Calculated properties

compound; case; method; remark; EB(Zr 3d5/2) (adsorbate-free surface E_vac = 0, calibrated to one experimental line) [eV]
bare GaAs(110); Zr atom (bonded to 4 Cl, and to 2 As and Ga of the surface) of intact adsorbed ZrCl4, coverage 0.74 per nm²; r2SCAN ΔSCF on r2SCAN+rVV10 geometries; "its lab check passed, but had no case like this; its calibration, in a metal, may not carry over; less sure, as electrons probably drifted into a level that the hole pulls down; less sure for a transition metal in a compound"; 187.07
hydroxylated m-ZrO₂(1̄11) slab with 4.5 bridge-bonded OH per nm² of surface; "surface Zr atom (bonded to 6 O, and to N of the adsorbate; 1.3 Å below the adsorbate-free surface's top heavy atom) beside the adsorbed product of the step O-H* + O-Zr(NMe2)3* → (O)2Zr(NMe2)2* + HNMe2 (earlier: Zr(NMe2)4 binds at O-H and loses NMe2 as HNMe2), surface coverage 0.75 nm⁻²"; r2SCAN ΔSCF on r2SCAN+rVV10 geometries; "its lab check passed, but had no case like this; its calibration, in a metal, may not carry over; the product may have lower forms; less sure for a transition metal in a compound"; 185.98